wurtzite beryllium monoxide, B-on-Be substitution next to a B-on-Be substitution, C1 geometry, q = -2 | RPBE at r²SCAN's lattice | minimum B-O bond distance at the defect site 1.401 Å | 2nd shortest B–O bond length at the defect 1.448 Å